Simulation summary

compound	case	method	remark	result
hydroxylated hexagonal La2O3(0001), with 10.0 OH per nm²	etch step *La + *OH + HF(g) → *La-F + H2O(g) (HF turning OH into H2O), 1.20 nm² cell	HSE06-D3(BJ)//r2SCAN+rVV10	not checked against measurements; a better way to the gas may need less; a higher saddle may lie on the way; the saddle covers only a later part of the step; the surface has many forms, and lower ones may exist; the surface is metastable, as it has a lower form	effective activation energy Ea,eff (largest rise from any state to any subsequent state, desorption included) 1.00 eV
Si	Au at a substitutional site next to Bi at a substitutional site, net spin 3 μB at charge +1 and 2 μB at charge 0, in a metastable form at charge 0	r²SCAN	the spin is unsure; a lower electronic state was found; such values missed their lab check	Franck–Condon relaxation energy in charge state +1 after a vertical transition from charge state 0 0.08 eV; dimensionless Huang–Rhys coupling constant S for the defect relaxing in charge state +1 from its charge 0 geometry 6.7; effective mode energy in charge state +1, one-dimensional +1/0 configuration coordinate 11 meV; Franck–Condon relaxation energy in charge state 0 after a vertical transition from charge state +1 0.07 eV; dimensionless Huang–Rhys coupling constant S for the defect relaxing in charge state 0 from its charge +1 geometry 6.6; effective mode energy in charge state 0, one-dimensional +1/0 configuration coordinate 11 meV